{"compound": "Fe2Al3Si", "space_group": "Fd-3m, cubic", "system": "antimony dopant on an iron site, 1 out of 8", "method": "DFT-r2SCAN", "remark": "doubtful", "substitution energy [eV]": 3.9}
{"compound": "CdZn2S3", "space_group": "Cm", "system": "Ag substituting for Cd (site 2 of 2), 1 in 6", "method": "MACE-MPA-0 (machine-learned potential)", "substitution energy [eV]": 1.4}
{"compound": "WAl5", "space_group": "P6_322, hexagonal", "system": "platinum dopant on an aluminum site (site 3 of 3), 1 out of 30", "method": "r2SCAN+SOC", "remark": "doubtful: it includes the strain energy of another functional's geometry", "substitution energy [eV]": -1.2}
{"compound": "Fe5Pt4Ni4", "space_group": "P-1", "system": "Ga substituting for Fe (next to 4 Fe, 3 Ni and 5 Pt), 1 in 10", "method": "PET-OMat-S (machine-learned potential)", "substitution energy [eV]": -0.7}
{"compound": "TaSi2", "space_group": "P3212", "system": "Li substituting for Ta, 1 in 9", "method": "r2SCAN+rVV10", "substitution energy [eV]": 2.5}
{"compound": "Ti8Al", "space_group": "I4/mmm, tetragonal", "system": "hafnium dopant on a titanium site (next to 2 Al and 10 Ti), 1 out of 24", "method": "DFT-r2SCAN", "substitution energy [eV]": 0.2}
{"compound": "TiMoGe4", "space_group": "C2/m, monoclinic", "system": "zirconium dopant on a titanium site, 1 out of 6", "method": "optB88-vdW", "remark": "doubtful: it includes the strain energy of another functional's geometry", "substitution energy [eV]": -0.2}
{"compound": "B2 cobalt aluminide", "system": "silicon dopant on an aluminum site, 1 out of 16", "method": "rev-vdW-DF2", "remark": "doubtful: it includes the strain energy of another functional's geometry", "substitution energy [eV]": 0.1}